{"formula": "SnReS3Se", "sg": "C2/m", "xc": "r2SCAN+D3(BJ)", "average volume per atom [Å3/atom]": 20.9}